DFT results

| compound | case | method | remark | computed band gap E_g (counting any defect levels) [eV] |
|---|---|---|---|---|
| polar orthorhombic (Pca21) ZrO2 with Co on 6.25% of the cation sites and compensating vacancies on 3.12% of the O sites | stress-free, one quasi-random Zr30Co2O62 cell | DFT-HSE06 | not checked against measurements | 4.3 |